When aluminum-site scandium next to aluminum-site zirconium in aluminum nitride (charge -1, spin 1, about Cs symmetry, nucleus: Al with 4 N at 1.84 to 1.90 Å, 3.19 Å from the atom with the most spin, mean of 2 alike) is calculated with r²SCAN on HSE06 geometries (remark: the isotropic part lacks core polarization), the isotropic component of the aluminum-27 hyperfine interaction is 3.44 MHz and the axial part b of the aluminum-27 hyperfine interaction (A∥ = A<sub>iso</sub> + 2b) is 0.40 MHz. When aluminum-site hafnium next to aluminum-site hafnium in α-alumina (charge 0, spin 1, about Ci symmetry, nucleus: Al with 6 O at 1.77 to 2.03 Å, 3.32 Å from the atom with the most spin, mean of 2 alike) is calculated with PBEsol on HSE06 geometries (remark: the ground state is unsure; the isotropic part lacks core polarization), the isotropic component of the aluminum-27 hyperfine interaction is 16.1 MHz and the axial part b of the aluminum-27 hyperfine interaction (A∥ = A<sub>iso</sub> + 2b) is 0.92 MHz.